First-principles data

| Compound | System | Method | Remark | E_seg,min (from a bulk Mo substitutional site, negative if bound) [eV] |
|---|---|---|---|---|
| gold at the Σ9 (221)[11̄0] symmetric tilt grain boundary in bcc molybdenum | solute coverage of one atom per 0.89 nm² | RPBE | the same calculation in r2SCAN missed its lab check | -1.38 |